Calculated properties

Q: What does r2SCAN+rVV10 give for the (01-18) surface of AlZnSbTe (space group #156) (remark: may be polar)?
A: The surface energy is 0.6 J/m².

Task: estimate the DFT-r2SCAN result for the (211) surface of Cu4HfSi2 (space group #136).
Answer: surface energy 1.7 J/m²